At the ωB97M-V//ωB97X-D3(BJ) level, the gas-phase dissociative electron attachment e⁻ + PH(NEt2)2 → PH(NEt2)⁻ + NEt2 (remark: not checked against measurements) shows a thermochemical reaction threshold ΔE(0 K) of 2.07 eV.
At the LAK ΔSCF on r2SCAN geometries level, a Si atom (bonded to 3 O at 1.66 to 1.74 Å and 1 Ti at 2.78 Å; 1.2 Å from the defect's centre; 2.6 Å into the amorphous SiO2 from the electrode's outer plane) at an O vacancy (1.9 Å into the amorphous SiO2 from the electrode's outer plane) in a stack of amorphous SiO2 sandwiched between TiN(001) electrodes with 1.7 additional O atoms/nm² (remark: atoms' shifts narrowly missed their lab check; one small model of the interface; the shift's zero is unsure by a few tenths of an eV; the frozen core made Si's shifts 12% too large in test molecules) shows a Si 2p core-level shift relative to the mean binding energy 3 to 5.5 Å from the metal in defect-free amorphous SiO2 of -2.24 eV.
According to transition-state theory on ωB97M-V//r2SCAN+rVV10, the reaction WF6 → WF5* + F* (dissociative adsorption) on m-WO3(001) (clean) (1.08 nm² cell) (remark: r2SCAN+rVV10 missed its lab check on barriers) has a log10 of the reaction rate per free site in s⁻¹ from the gas at 1 Torr and 100 °C of 0.7, a log10 of the reaction rate per free site in s⁻¹ from the gas at 1 Torr and 200 °C of 0.5, a log10 of the reaction rate per free site in s⁻¹ from the gas at 1 Torr and 300 °C of 0.4, a log10 of the reaction rate per free site in s⁻¹ from the gas at 1 Torr and 400 °C of 0.4, a log10 of the rate constant in s⁻¹ from the adsorbed state at 100 °C of 4.0 and a log10 of the rate constant in s⁻¹ from the adsorbed state at 200 °C of 5.5.
At the rev-vdW-DF2 level, the band of the symmetric Mo-C stretch of C bonded to three Mo, O and W (mixed with the skeletal bend at C bonded to three Mo, O and W; the higher in wavenumber of 2 such; one mode per cell) at the reacting site after the step W(CO)6 → W(CO)5* + CO* on Mo(110) with no preadsorbed species (1.1 nm² cell) (remark: not checked against measurements; the product may have lower forms) shows an IR band intensity per simulation cell (electric field along the surface normal) of 8.5 km/mol.
At the r2SCAN with a full core hole level, an O atom (of a hydroxyl; neighbours Ga at 2.03 Å (which has 4 O), Ga at 2.10 Å (5 O), Zn at 2.36 Å (5 O); H at 0.981 Å; 0.98 Å from the defect) at interstitial H (charge +1; as a hydroxyl; nearest metals Ga at 2.4 Å, Ga at 2.4 Å, Ga at 2.5 Å, Ga at 2.9 Å and Zn at 3.1 Å) in amorphous oxide of Ga and Zn in the atomic ratio 5:1 (1 eV broadening, energy scale calibrated to ZnO's measured peak) (remark: not checked against measurements; a learned potential made the glass) shows an O K-edge absorption intensity at the top of peak 1 of 3 (as a cross section) of 1.07 Mb, an O K-edge XAS peak cross-section (peak 2 of 3) of 1.06 Mb and a maximum cross-section of the 3rd of 3 peaks in the O K-edge absorption spectrum of 1.04 Mb.
According to rev-vdW-DF2 on r2SCAN+rVV10 geometries, one triplet O2 molecule in amorphous MgSiO3 (at one cell's lowest site, centred 2.73 Å from the nearest atom of the undisturbed glass, closest contact O to Mg 2.68 Å) (remark: not checked against measurements; a learned potential made the glass; the search can miss sites where the gas takes an electron or reacts) has a solution energy E_sol (gas-phase reference, negative = bound) of -0.19 eV.
According to r2SCAN+rVV10, a C atom (in CH3; bonded to 3 H, and to Ge of the surface) of reacted GaMe3 (split into C2H6Ga (on Ge) and CH3 (on Ge)) on Ge(100)-(2×1), with one H on each dimer atom (coverage 0.78 per nm²) (remark: other products may be lower) has a length of the C–H bond of 1.09 Å, an adsorbate–surface C–Ge bond length of 1.98 Å and a vertical offset Δz from the highest non-H atom of the pre-adsorption surface of 1.8 Å.
According to PBEsol on r2SCAN geometries, a Ru-on-Ta substitution in hexagonal Ta5N6 (P63/mcm, No. 193) (the lowest of the inequivalent sites) (remark: not checked against measurements) has a solution energy of Ru relative to bulk Ru and bulk Ta of 3.00 eV.